Simulation summary

TiNbWAl5 (P4/mmm), Ga substituting for Al (next to 6 Al, 2 Nb, 2 Ti and 2 W), 1 in 20 | PBEsol | density of states within about 0.4 eV of the Fermi level 0.583 states/eV per atom
(10-10)-oriented Zr2N surface (P-3m1), 5.6 Å slab | WC (remark: doubtful: it includes the strain energy of another functional's geometry) | surface energy 2.4 J/m²
Co3PtPd2, thin film exposing the (100) face, around 11 Å in thickness, indices relative to the ordered structure's axes, outermost Pd exchanged for Ni | PBEsol+DMFT | largest lasting moment of a d shell in the paramagnet 1.752 μB | largest instantaneous moment of a d shell 1.926 μB
Pd2ZnIn (P4/mmm), Mg_In defect, substituted fraction x = 1/8 | r²SCAN+D3(BJ) | density of states within about 0.4 eV of the Fermi level 0.358 states/eV per atom
1T-TiTe2 (P-3m1), sheet, 2 layers | r²SCAN+D3(BJ) | mean distance to the nearest neighbour 2.764 Å | height between the outermost atoms 10.10 Å | mean spacing of the layers 6.671 Å
FeCo2PtNi4 (P4mm), neutral Ni_Pt defect, 32-atom supercell, elemental reference states | r2SCAN | defect formation energy 0.4 eV
La4Zn4Al3In (Pm) | MACE-MPA-0 (machine-learned potential) | bulk modulus 55 GPa
BaRuIrGe2 (I-4m2) | TASK | density of states within about 0.2 eV of the Fermi level 0.369 states/eV per atom